Calculations on bismuth grain-boundary diffusion along the CSL Σ5 (210)[001] symmetric tilt boundary in face-centred cubic copper with r²SCAN (remark: this method missed its lab check; may depend on the cell's width) yield an activation energy for migration of the Bi interstitial or interstitialcy along [001] of 1.28 eV and an activation energy for migration of the Bi interstitial or interstitialcy along [1$\bar{2}$0] of 1.28 eV.